First-principles data

monoclinic Cr2Mn [C2/m, No. 12] by DFT (LDA) → DOS near EF (about ±0.2 eV) 1.283 states/eV per atom
orthorhombic PtCu3Al [Imm2, No. 44] by SevenNet-l3i5 (machine-learned potential) → E_f -0.4 eV per atom
Ti2ZrTaW4Si4 [Amm2] by r2SCAN+SOC → cell volume per atom 15 Å3/atom
C3H9ClSn [P21/m] by rVV10 → me* 0.59 m₀
tetragonal In2GeF4 [I4/mmm, No. 139] by GW (G0W0 from PBEsol) → strong optical absorption onset E_onset at 10 μm⁻¹ 2.947 eV, reflectance R at λ = 589 nm 20.53 %, index of refraction at 589 nm 2.657, extinction coefficient at 589 nm 0.000, index of refraction at 193 nm 1.293, extinction coefficient at 193 nm 1.025
orthorhombic TiSi2C3 [Cmc21, No. 36] by DFT-r2SCAN → crystallographic density Dx 3.478 g/cc, mean nearest-neighbour distance 1.895 Å, unit cell dimension a 3.162 Å, lattice parameter b 16.99 Å, unit-cell edge length c 4.979 Å, ⟨dNN⟩ (Ti site, 4-fold coordination) 2.045 Å
ZnGa2GeO6 [R3] by DFT (LDA) → E_f -2.2 eV per atom
BiSbS4 [P1], P1 order with 50% unlike pairs by rev-vdW-DF2 → calculated band gap 0.9 eV